Q: What does ωB97X-D3(BJ) give for gaseous Co(SiCl3)(CO)3⁻ (doublet, anion of: tricarbonyl(trichlorosilyl)cobalt)?
A: The Hirshfeld charge on Co is -0.16 e, the Hirshfeld charge on the trichlorosilyl ligand is -0.45 e, the Hirshfeld charge q(CO) of each carbonyl ligand is -0.13 e, the Hirshfeld spin population ρ_spin(Co) is 0.80, the Hirshfeld spin population on the trichlorosilyl ligand is 0.03 and the spin population per CO ligand (Hirshfeld) is 0.06.